Calculations on cubic perovskite FeBaO3 with DFT (LDA) yield a density of states N(E) averaged over approximately E_F ± 0.4 eV of 0.281 states/eV per atom, a spin polarization near the Fermi level of -21.61 % and a maximum local spin moment of 2.826 Bohr magnetons.